Calculated properties

RPBE//rev-vdW-DF2 run on the reaction Ti(CH3)Cl3* → Ti(CH2)Cl3* + H* on Al-terminated Al3Ti(110) finished: forward barrier Ea,fwd, referenced to the adsorbed reactant = 1.33 eV, transition-state energy relative to the gas-phase reactant = 0.41 eV
r²SCAN+rVV10//rev-vdW-DF2 run on reaction SiH3N(CH3)2* → N(CH3)2* + SiH3* on Ni/Si-terminated NiSi(111) precovered with 1.9 dmap per nm², 1.54 nm² cell, dmap: 1-dimethylamino-2-propoxide (remark: the same calculation in rev-vdW-DF2 missed its lab check on clean surfaces' barriers; an adsorbed state may be short-lived; the layer has a lower arrangement that the search missed) finished: forward barrier Ea,fwd, referenced to the adsorbed reactant = 0.36 eV
rev-vdW-DF2 run on hydrogen loss from adsorbed Si3H8 (Si3H8* → SiH3SiHSiH3* + H*) on the Mo/Si-terminated (110) slab of tetragonal MoSi2 (remark: this method missed its lab check; an adsorbate has partly split; it probably has a faster way to split) finished: forward barrier Ea,fwd, referenced to the adsorbed reactant = 0.26 eV
r²SCAN+rVV10//rev-vdW-DF2 run on the reaction SiH2I2* → SiHI2* + H* on Si-terminated Mo3Si(110) precovered with 3.0 CO per nm², 1.35 nm² cell (remark: the same calculation in rev-vdW-DF2 missed its lab check on clean surfaces' barriers; it may split as it lands) finished: forward barrier Ea,fwd, referenced to the adsorbed reactant = 0.15 eV
optB88-vdW//rev-vdW-DF2 run on the reaction AlH3(N(CH3)3)* → AlH2(N(CH3)3)* + H* on Ir(111) precovered with 2.5 Me-amd per nm², 1.61 nm² cell, Me-amd: N,N'-dimethylacetamidinate (remark: the same calculation in rev-vdW-DF2 missed its lab check on clean surfaces' barriers; it may split as it lands) finished: forward barrier Ea,fwd, referenced to the adsorbed reactant = 0.37 eV
r²SCAN+rVV10//rev-vdW-DF2 run on reaction Al(C2H5)3* → Al(C2H5)2* + C2H5* on Al-terminated γ-TiAl(110) precovered with 6.6 C2H5 per nm², surface cell area 1.37 nm² (remark: the same calculation in rev-vdW-DF2 missed its lab check on clean surfaces' barriers; the surface itself rearranges; an adsorbed state may be short-lived; the barrier may be too high, as the path starts above the reactants' lowest state; the saddle has no imaginary mode on a rigid slab; the layer rearranges into a higher form than its reference, and a lower one may exist; may include a further rebuilding of the surface; the slab's lower magnetic state isn't used) finished: forward barrier Ea,fwd, referenced to the adsorbed reactant = 2.86 eV
RPBE//rev-vdW-DF2 run on surface reaction CH2* → CH* + H* over η2-CuAl(001) (Al/Cu termination, b < c < a setting) finished: forward barrier Ea,fwd, referenced to the adsorbed reactant = 1.73 eV
rev-vdW-DF2 run on HfBr2* → HfBr* + Br* on Si-terminated HfSi(210) (b < c < a) (remark: this method missed its lab check) finished: forward barrier Ea,fwd, referenced to the adsorbed reactant = 1.07 eV
optB88-vdW//rev-vdW-DF2 run on the reaction Mo(cyclo[CCHCHCHCH])(CO)2(NO)* → Mo(CO)2(NO)* + cyclo[CCHCHCHCH]* on Mo(110) (remark: the same calculation in rev-vdW-DF2 missed its lab check; a ligand is bound by another atom than usual; an adsorbate's ring lies on the surface, and has nearly left its metal; the barrier may be far too high, as the path may not begin at the reactant's lowest pose) finished: forward barrier Ea,fwd, referenced to the adsorbed reactant = 1.25 eV
optB88-vdW//rev-vdW-DF2 run on dissociation of adsorbed Zr(CH3)2 into adsorbed Zr(CH2)(CH3) and adsorbed H on the Si-terminated (021) surface of ZrSi2 (c < a < b setting) (remark: the same calculation in rev-vdW-DF2 missed its lab check) finished: forward barrier Ea,fwd, referenced to the adsorbed reactant = 0.81 eV
RPBE//rev-vdW-DF2 run on SiH2I2* → SiHI2* + H* on Co/Si-terminated CoSi(100) with 4.3 preadsorbed PF3 per nm², surface cell area 1.17 nm² (remark: the reactant is unbound in this method, so this means little) finished: forward barrier Ea,fwd, referenced to the adsorbed reactant = 1.13 eV
RPBE//rev-vdW-DF2 run on reaction H2* → 2 H* on Al/Cu-terminated θ-CuAl2(101) (remark: only an estimate, as no saddle converged) finished: forward barrier Ea,fwd, referenced to the adsorbed reactant = 0.82 eV, transition-state energy relative to the gas-phase reactant = 0.83 eV
rev-vdW-DF2 run on reaction O2* → 2 O* on Ru(10-15) precovered with 0.6 cymene per nm², 1.69 nm² cell, cymene: p-cymene (remark: this method missed its lab check on clean surfaces' barriers; an adsorbed state may be short-lived; it may split as it lands; the search may have missed a lower arrangement of the layer) finished: forward barrier Ea,fwd, referenced to the adsorbed reactant = 0.19 eV
optB88-vdW//rev-vdW-DF2 run on reaction Hf(CH3O)(MeCp)2(NH)* → Hf(CH3O)(MeCp)2N* + H* on Hf/N-terminated HfN(100) (remark: the same calculation in rev-vdW-DF2 missed its lab check) finished: forward barrier Ea,fwd, referenced to the adsorbed reactant = 1.41 eV
r²SCAN+rVV10//rev-vdW-DF2 run on reaction Al(Me-amd)(C2H5)2* → Al(C2H5)2* + Me-amd* on Al-terminated Ni2Al3(10-11), Me-amd: N,N'-dimethylacetamidinate (remark: the same calculation in rev-vdW-DF2 missed its lab check) finished: forward barrier Ea,fwd, referenced to the adsorbed reactant = 1.00 eV, transition-state energy relative to the gas-phase reactant = -1.45 eV
r²SCAN+rVV10//rev-vdW-DF2 run on cyclo[CCCHCHCH](a) → CHCHCCCH(a) step on a CoSi2(110) slab with mixed Co–Si termination (remark: the same calculation in rev-vdW-DF2 missed its lab check; the surface itself rearranges; the barrier may be far too high, as the path may not begin at the reactant's lowest pose) finished: forward barrier Ea,fwd, referenced to the adsorbed reactant = 1.84 eV